Computed values

Task: estimate the r²SCAN on HSE06 geometries result for interstitial Ir in α-Al2O3 (R-3c) (charge -2, spin 1/2, about C1 symmetry, nucleus: Ir with 4 Al at 2.21 to 2.53 Å and 4 O at 2.28 to 2.51 Å, part of the defect and with the most spin) (remark: transition-metal guests' couplings missed their lab check; a lower, rearranged state exists; the orbital term is left out, and may be large; the isotropic part lacks core polarization; in a test radical the isotropic part was over 25% off the all-electron value).
Answer: anisotropic ¹⁹³Ir hyperfine constant b (A∥ = a + 2b) 7.96 MHz

Task: estimate the PBEsol on HSE06 geometries result for the point defect Ir_Si in 4H-SiC (4H polytype, charge -1, spin 1, on the hexagonal site of Si, about Cs symmetry, nucleus: Ir with 4 C at 2.01 to 2.08 Å, part of the defect and with the most spin) (remark: transition-metal guests' couplings missed their lab check; the ground state is unsure; the orbital term is left out, and may be large; the isotropic part lacks core polarization).
Answer: anisotropic ¹⁹³Ir hyperfine constant b (A∥ = a + 2b) -11.6 MHz